Task: estimate the r²SCAN result for Ga2B5N6P in R3m (biaxial ε∥ = +1%, (0001) plane).
Answer: strain normal to the (0001) plane -0.302 %

Q: What does MACE-MPA-0 (machine-learned potential) give for the copper bismuth telluride Cu3BiTe4 in I-42m?
A: The bulk modulus is 40 GPa.

Task: estimate the r²SCAN result for NaSrTiBiO6 in F-43m (on the lattice of NaSrZrBiO6).
Answer: mean distance to the nearest neighbour 2.200 Å and mean distance from the Ti site to its 6 nearest neighbours 2.003 Å

Q: What does LMBJ give for Na2SeS in P63mc (biaxial ε∥ = -0.8%, (10-10) plane)?
A: The mean electron effective mass is 0.60 electron masses.

Task: estimate the WC result for cubic potassium niobate.
Answer: computed band gap 1.53 eV

Task: estimate the PBEsol+D3(BJ) result for the tin cadmium zinc selenide SnCdZnSe3 in Imm2.
Answer: formation energy -0.32 eV per atom

Task: estimate the PET-MAD-S 1.6 (machine-learned potential) result for Rb2Sc2Sb2S in I4/mmm.
Answer: formation energy -1.25 eV per atom

Task: estimate the r²SCAN result for the lanthanum silver sulfide La5AgS8 in I-4 (biaxial ε∥ = +0.8%, (100) plane).
Answer: mean electron effective mass 0.84 electron masses

Task: estimate the r²SCAN result for SnZn5Se2Te4 in P3m1 (remark: doubtful: the gap is so narrow that the bands may be crossed or inverted).
Answer: computed band gap 0.07 eV

Task: estimate the CHGNet 0.3.0 (machine-learned potential) result for 1:2 ordered perovskite barium nickel niobate.
Answer: elastic constant C44 47.84 GPa, Poisson's ratio (Hill average) 0.312, longitudinal speed of sound in a polycrystal 5.542 km/s, transverse speed of sound in a polycrystal 2.894 km/s and elastic Debye temperature 398.6 K

Task: estimate the HSE06+D3 result for face-centered cubic argon (8 GPa).
Answer: mean electron effective mass 0.45 electron masses
As measured, Ar (solid, Fm-3m) at ambient pressure has an electron mass of 0.45 m_e (from Wannier series of methyl iodide impurity, impurity absorption spectra).

Q: What does PET-MAD-S 1.6 (machine-learned potential) give for the niobium molybdenum nitride Nb3MoN2 in P3m1?
A: The formation energy is -0.73 eV per atom.

Q: What does PET-OMat-S (machine-learned potential) give for MgHgZn2TeSe3 in Cm (biaxial ε∥ = -1.5%, (001) plane)?
A: The volume is 27.3 Å³ per atom.

Task: estimate the LDA result for AgGaTe2 in I-42d (remark: doubtful: the gap is so narrow that the bands may be inverted).
Answer: mean electron effective mass 0.03 electron masses

Q: What does MACE-MPA-0 (machine-learned potential) give for Ag4SeS in R-3m?
A: The formation energy is 0.01 eV per atom.

Q: What does PET-OMat-S (machine-learned potential) give for Hg4P6N12O in I-43m?
A: The bulk modulus is 149 GPa.

Q: What does GFN1-xTB (tight binding) give for Pb3CdTe4 in R-3m (-2.4% biaxial strain in the (0001) plane)?
A: The energy relative to the unstrained cell is 7.658 meV/atom and the mean in-plane stress, positive in tension is -1.684 GPa.

Task: estimate the r²SCAN result for MgPt8 in I4/mmm.
Answer: formation energy -0.30 eV per atom

Task: estimate the HSE12s result for C12H12P2S2 in P-1 (3 GPa).
Answer: computed band gap 2.28 eV

Task: estimate the HLE17 result for Cs2K2HfS4 in C222.
Answer: computed smallest direct gap 3.705 eV

Q: What does r²SCAN give for Re4FeAl5 intermetallic in P4/mmm?
A: The volume is 13.6 Å³ per atom.

Q: What does GGA-PBEsol give for the sodium gallium telluride NaGaTe2 in I4/mcm (same cell size and shape as InGaTe2)?
A: The shear modulus (Hill average) is 7.39 GPa, the Young's modulus (Hill average) is 19.92 GPa, the elastic constant C11 is 24.96 GPa, the elastic constant C12 is 23.43 GPa, the elastic constant C13 is 9.00 GPa and the elastic constant C33 is 68.77 GPa.

Task: estimate the GGA-PBEsol result for the lanthanum zinc silicide La2ZnSi in P4/mmm (remark: doubtful).
Answer: density of states within about 0.2 eV of the Fermi level 0.556 states/eV per atom

Task: estimate the GGA-PBEsol result for the indium scandium nitride InScN2 in Pmc21 (remark: without LO-TO splitting).
Answer: highest zone-center phonon frequency 598 cm⁻¹

Task: estimate the HSE06 result for CaNiO2 in P4/mmm.
Answer: density 4.742 g/cm³, mean distance to the nearest neighbour 2.242 Å, lattice constant a 3.195 Å, lattice constant b 3.196 Å, lattice constant c 4.484 Å and mean distance from the Ca site to its 6 nearest neighbours 2.254 Å

Task: estimate the SCAN result for the magnesium mercury sulfide MgHgS2 in Pmc21.
Answer: mean electron effective mass 0.19 electron masses

Task: estimate the HSE06+D3(BJ) result for Pt4S5Te3 in Pm (+3% shear strain between [100] and [010]).
Answer: computed band gap 0.00 eV

Q: What does r²SCAN give for the zirconium tantalum molybdenum germanide Zr2TaMoGe2 in Pmc21?
A: The formation energy is -0.73 eV per atom.

Task: estimate the HSE06 result for In2O3 (indium oxide) in C2/m (8 GPa).
Answer: computed smallest direct gap 2.462 eV
Measurements on In2O3 (Ia-3) at ambient pressure find a band gap of 2.7 eV.

Task: estimate the HSE06 result for Ta3Ag2 intermetallic in I4/mmm.
Answer: computed band gap 0.00 eV

Q: What does MS2 give for VCu3 intermetallic in Fm-3m (remark: doubtful: it includes the strain energy of another functional's geometry)?
A: The formation energy is 0.13 eV per atom.

Task: estimate the GGA-PBEsol result for NiFe8Pt intermetallic in Cmmm.
Answer: volume 11.4 Å³ per atom